Computed values

[a collision-limit estimate on CCSD(T)//PBE0-D3(BJ) with Lindemann falloff] gas-phase reaction CHCCHCHCCH → CHCCHCCCH + H (remark: not checked against measurements): upper bound on the rate constant as log10(k/s⁻¹), 300 °C, 100 Pa N2 = -21.7
[CCSD(T)//ωB97X-D3(BJ)] the gas-phase dissociative ionization e⁻ + Mo(CO)(CNMe) → Mo(CNMe) + CO⁺ + 2 e⁻, CNMe: methyl isocyanide (remark: not checked against measurements; some of this molecule's thresholds have a large triples correction; a ground state's spin is unsure): thermodynamic threshold energy at 0 K = 15.49 eV
[HSE06//r²SCAN+rVV10] initially bare rutile TiO2(110), after replacing 5.2 O per nm² by 2 Cl each, reaction O(surface) + Cl2(g) → 2 Cl(surface) + 1/2 O2(g), 1.15 nm² cell (remark: not checked against measurements; a rebuilt layer, which a real surface needn't reach; sensitive to the slab's thickness): mean ΔE_rxn from zero up to this coverage = 0.30 eV
[r²SCAN+rVV10//rev-vdW-DF2] N(CH3)2 on CsCl-type RuSi(110) with mixed Ru/Si termination, 0.97 nm² cell (remark: not checked against measurements; the surface itself rearranges): mean formation energy per adsorbate at 6.2 per nm², referenced to CH4(g), NH3(g) and H2(g) = 2.35 eV
[r²SCAN+rVV10] bare monoclinic HfO2(001), etch step *HfF2 + HF(g) → *HfF2-F + H (on 1 O) (HF splitting its H-F bond; once the site has reacted with 2 HF), 1.06 nm² cell (remark: not checked against measurements; a barrierless path may exist; a higher saddle may lie on the way; a lower path may exist; the saddle covers only a later part of the step; the saddle may be that of another motion; the surface is metastable, as it has a lower form): barrier height measured from the adsorbed state = 0.35 eV, relative energy of the transition state, with the separated reactants as zero = -0.30 eV
[ωB97M-V/C-PCM//B3LYP-D4] the aqueous oxidation of the Ge-Ge bond of GeH(SiH3)2-GeH3 (a cluster model of SiGe) by HO2⁻, 3 further explicit waters, etchant at 1 mol/L, multistep oxidation (remark: this method missed its lab check; the change with temperature is unreliable; ωB97M-V's barriers for Ge and SiGe are far above those from measured etch rates): log10(k_Eyring/s⁻¹) per bond at 80 °C with 1 mol/L etchant = -5.4
[r²SCAN+rVV10] Si(100)-(2×1):H with H–Si–Si–H dimers, N atom (in C2H6N; bonded to 2 C, and to Si of the surface) of reacted Sn(NMe2)4 (split into C6H18N3Sn (on Si) and C2H6N (on Si)), coverage 0.85 per nm² (remark: other products may be lower): d(N–C) = 1.46 Å, d(N–Si_surf) = 1.74 Å, height z (z = 0 at the top heavy atom of the adsorbate-free surface) = 1.7 Å
[r2SCAN] rutile tin dioxide, Hg_Sn center, charge -2 (remark: such values missed their lab check, which had only other elements): Sn 3d core-electron binding energy shift ΔCEBE referenced to defect-free bulk (initial-state model, mean of 2 atoms at a distance of 3.2 Å from the defect centre) = -1.06 eV, Sn 3d core-electron binding energy shift ΔCEBE referenced to defect-free bulk (initial-state model, mean of 3 atoms at a distance of 3.7 Å from the defect centre) = -0.74 eV
[LAK ΔSCF on r²SCAN geometries] Pt(111)/amorphous ZrO2/Pt(111) stack, Zr atom (bonded to 7 O at 2.06 to 2.40 Å; 4.8 Å into the amorphous ZrO2 from the electrode's outer plane) in a stack (remark: atoms' shifts narrowly missed their lab check; one small model of the interface; the oxide's binding energies are probably too high): Zr 3d binding energy relative to gas-phase ZrF4 (solid referenced to the Fermi level, gas to the vacuum level) = -9.47 eV
[DD-r²SCAN] alpha-quartz silica, Vac_O–P_Si complex, net spin 0 μB at charge +3 and 1 μB at charge +2, in a metastable form at charge +2 (remark: it has rearranged away from the named sites; the pair isn't bound at some charges; an unsure charge correction; the carrier changes its orbital on the way; such barriers missed their lab check, and real ones can be far lower): ΔEb for hole capture, q = +2 (classical, from potential energy curves along the configuration coordinate) = 1.44 eV, Marcus barrier height for hole trapping at the defect with charge +2 = 0.59 eV
[rev-vdW-DF2] bond-breaking step MoO2Br2* → MoO2Br* + bromine adatom on molybdenum (110) with a preadsorbed NH density of 10.7 nm⁻², 1.12 nm² cell (remark: the barrier may be far too high, as the path may not begin at the reactant's lowest pose; the saddle has no imaginary mode on a rigid slab; the layer rearranges into a higher form than its reference, and a lower one may exist): d(Mo–Br) at the transition state for the bond being cleaved = 3.35 Å, net Bader charge of the adsorbate at the transition state = -1.56 e, ZPE correction to the forward barrier = -0.02 eV
[CCSD(T)//ωB97X-D3(BJ)] the gas-phase dissociative ionization e⁻ + VCl3(SH) → VCl2(SH) + Cl⁺ + 2 e⁻ (remark: not checked against measurements; some of this molecule's thresholds have a large triples correction): thermodynamic threshold energy at 0 K = 16.29 eV